DFT results

| Formula | Symmetry | System | Functional | Result |
|---|---|---|---|---|
| BaPt2Sn | Pmmn, No. 59 | - | DFT (r2SCAN) | atomic volume 26.0 Å^3/atom |
| Ni2Te | C2/m, No. 12 | - | DFT (r2SCAN) | atomic volume 17.7 Å^3/atom |
| Zr6N5 | C2/m | (10-1) surface | DFT (r2SCAN) | work function φ 2.68 eV |
| Na2Ba3HgAs2S2 | P-3m1, No. 164 | - | DFT (r2SCAN) | atomic volume 31.5 Å^3/atom |
| (012)-oriented In4SbAs3 surface | P2_1/m, No. 11 | - | r2SCAN+rVV10 | γ_surf 0.52 J m⁻² |
| Ti2MoHg | P4/mmm | - | r2SCAN+rVV10 | ΔH_f -0.20 eV atom⁻¹ |
| Mg3CdSe4 | I-42m | - | r2SCAN+rVV10 | density ρ 3.92 g/cc; E_hull (compound itself excluded from the hull) 15 meV/atom; E_coh 3.46 eV atom⁻¹ |
| Na3BO3 | P63/m | - | DFT (r2SCAN) | compression modulus 55 GPa |
| BiGaS3 | Cm, No. 8 | - | r2SCAN+rVV10 | net magnetization 0.00 μB per atom |
| SrBeS2 | I-42d, No. 122 | - | hybrid DFT (HSE06) | calculated smallest direct band-gap energy E_g,dir 3.60 eV; calculated E_gap with SO coupling 3.60 eV |
| MgHg3Te4 | P-43m, No. 215 | - | r2SCAN+rVV10 | atomic volume 34.4 Å^3/atom |
| AgSb2O6 | C2/m, No. 12 | - | DFT (r2SCAN) | compression modulus 112 GPa |
| MnGaO3 | C2/m, No. 12 | - | hybrid DFT (HSE06) | calculated band gap 2.83 eV |
| TlIn2(BO3)3 | P-3c1, No. 165 | - | r2SCAN+rVV10 | net magnetization 0.00 μB per atom |
| LiCuAl | Imma | - | DFT (r2SCAN) | density ρ 3.64 g/cc; E_hull (compound itself excluded from the hull) 61 meV/atom; E_coh 3.20 eV atom⁻¹; density of states at the Fermi energy 0.29 per eV per atom |
| PbScIn5Hf(BO3)8 | R3, No. 146 | - | DFT (r2SCAN) | ΔH_f -2.51 eV atom⁻¹ |
| HfNb3Se2 | P4mm, No. 99 | - | r2SCAN+rVV10 | net magnetization 0.00 μB per atom |
| BaRuSi | P4/nmm, No. 129 | - | DFT (r2SCAN) | ΔH_f -0.63 eV atom⁻¹ |
| Zn32S31 | P-43m, No. 215 | - | hybrid DFT (HSE06) | calculated band gap 3.20 eV |
| TiNi4As2 | P42/mnm | - | DFT (r2SCAN) | ΔH_f -0.43 eV atom⁻¹ |
| NbCuSi | Cmcm | - | DFT (r2SCAN) | ΔH_f -0.15 eV atom⁻¹ |
| EuHf3N5 | Cmcm, No. 63 | - | DFT (r2SCAN) | atomic volume 12.8 Å^3/atom |
| Rh2Mo3O12 | C2/c, No. 15 | - | r2SCAN+U | density ρ 4.00 g/cc; E_hull (compound itself excluded from the hull) 28 meV/atom |
| CoFe4Te4 | I4 | - | r2SCAN, with faces that a learned potential relaxed and DFT didn't | nanoparticle formation energy ΔE_f at a size of 5 nm, using slab models relaxed only with a machine-learned interatomic potential 0.011 eV atom⁻¹ |